DFT results

We ran DD-PBE0 on HSE06 geometries on a Ge-for-Si substitution neighboring a S-for-O substitution in alpha-quartz SiO₂ (P3₂21, trigonal) (charge -1, spin 1/2, about C1 symmetry, nucleus: S with 1 Si at 2.03 Å and 1 Ge at 2.39 Å, part of the defect, 2.39 Å from the atom with the most spin) (remark: a lower, rearranged state exists; the isotropic part lacks core polarization) and found that its isotropic ³³S hyperfine coupling a is 55.2 MHz and its axial ³³S hyperfine coupling b (A∥ = a + 2b) is 33.2 MHz.

When a S-for-O substitution neighboring a S-for-O substitution in monoclinic HfO₂ (charge -1, spin 1/2, on the O site with 3 Hf at a mean 2.08 Å and the O site with 3 Hf at a mean 2.08 Å, about C1 symmetry, nucleus: S with 4 Hf at 2.43 to 2.89 Å and 4 O at 2.65 to 2.74 Å, part of the defect, 2.45 Å from the atom with the most spin) is calculated with PBEsol on HSE06 geometries (remark: the isotropic part lacks core polarization), the isotropic ³³S hyperfine coupling a is -1.19 MHz and the axial ³³S hyperfine coupling b (A∥ = a + 2b) is 0.18 MHz.

We ran r²SCAN on HSE06 geometries on a N-for-O substitution neighboring a S-for-O substitution in zincite (ZnO) (charge +2, spin 1/2, about C1 symmetry, nucleus: S with 1 N at 1.67 Å and 3 Zn at 2.33 to 2.38 Å, part of the defect, 1.67 Å from the atom with the most spin) (remark: the isotropic part lacks core polarization) and found that its isotropic ³³S hyperfine coupling a is 22.5 MHz and its axial ³³S hyperfine coupling b (A∥ = a + 2b) is 33.1 MHz.

When Pt on Si's site next to S on Si's site in diamond cubic Si (Fd-3m) (charge +1, spin 1/2, about C1 symmetry, nucleus: S with 3 Si at 2.33 Å and 1 Pt at 2.45 Å, part of the defect, 2.45 Å from the atom with the most spin) is calculated with HSE06 (remark: rough, as it's sensitive to the k-mesh; the isotropic part lacks core polarization), the isotropic ³³S hyperfine coupling a is -4.68 MHz and the axial ³³S hyperfine coupling b (A∥ = a + 2b) is -0.73 MHz.

We ran PBEsol on HSE06 geometries on a Mn-for-Ga substitution neighboring a S-for-N substitution in wurtzite GaN (charge 0, spin 5/2, about Cs symmetry, nucleus: S with 3 Ga at 2.23 to 2.25 Å and 1 Mn at 2.33 Å, part of the defect, 2.33 Å from the atom with the most spin) (remark: the isotropic part lacks core polarization) and found that its isotropic ³³S hyperfine coupling a is 6.83 MHz and its axial ³³S hyperfine coupling b (A∥ = a + 2b) is 0.91 MHz.

When a Ga-for-Al substitution neighboring a S-for-N substitution in wurtzite AlN (P6₃mc, hexagonal) (charge 0, spin 1/2, about Cs symmetry, nucleus: S with 3 Al at 2.21 to 2.25 Å and 1 Ga at 2.36 Å, part of the defect, 2.36 Å from the atom with the most spin) is calculated with r²SCAN on HSE06 geometries (remark: the isotropic part lacks core polarization), the isotropic ³³S hyperfine coupling a is -2.91 MHz and the axial ³³S hyperfine coupling b (A∥ = a + 2b) is -0.24 MHz.

When substitutional S in diamond (C) (charge -1, spin 1/2, about C2v symmetry, nucleus: S with 4 C at 1.71 to 1.80 Å, part of the defect and with the most spin) is calculated with DD-PBE0 on HSE06 geometries (remark: probably depends on the cell's size; the isotropic part lacks core polarization), the isotropic ³³S hyperfine coupling a is 16.7 MHz and the axial ³³S hyperfine coupling b (A∥ = a + 2b) is 24.3 MHz.

We ran HSE06 on a C-on-Si antisite neighboring a S-for-C substitution in 4H-SiC (P6₃mc, hexagonal) (4H polytype, charge +1, spin 1/2, on the hexagonal site of C and the quasi-cubic site of Si, about Cs symmetry, nucleus: S with 3 Si at 2.13 to 2.15 Å, part of the defect, 2.45 Å from the atom with the most spin) (remark: the isotropic part lacks core polarization) and found that its isotropic ³³S hyperfine coupling a is 45.6 MHz and its axial ³³S hyperfine coupling b (A∥ = a + 2b) is 1.76 MHz.

When a Fe-for-Ga substitution neighboring a S-for-O substitution in beta-Ga₂O₃ (C2/m, monoclinic) (charge 0, spin 5/2, on the O site with 3 Ga at a mean 1.91 Å and the Ga site with 6 O at a mean 2.00 Å, about C1 symmetry, nucleus: S with 2 Ga at 2.18 to 2.28 Å and 1 Fe at 2.31 Å, part of the defect, 2.31 Å from the atom with the most spin) is calculated with PBEsol on HSE06 geometries (remark: the isotropic part lacks core polarization), the isotropic ³³S hyperfine coupling a is 6.53 MHz and the axial ³³S hyperfine coupling b (A∥ = a + 2b) is 2.37 MHz.